cubic ZnS (F-43m) with In at 3.12% of the Zn positions and a dopant density of 8.0 × 10²⁰ /cm³, periodically repeated neutral dopants, lattice constants fixed at the undoped r2SCAN values, no SOC | r2SCAN (remark: not checked against measurements; its carriers are neither clearly free nor bound) | computed mean energy of the majority-spin In s level in the gap above the valence band edge 2.57 eV | computed E − E_V at the bottom of the majority-spin In s gap level 2.34 eV | computed upper band edge of the in-gap In s level (majority spin) above the VB edge 2.63 eV | filling of the majority-spin In s level in the gap 97 % | fraction of the majority-spin In s in-gap state localized on In 44 %